triclinic Fe3Al2Si3 (#2)
functional: DFT-r2SCAN
frequency of the highest optical mode at q = 0 neglecting LO–TO splitting: 601 cm^-1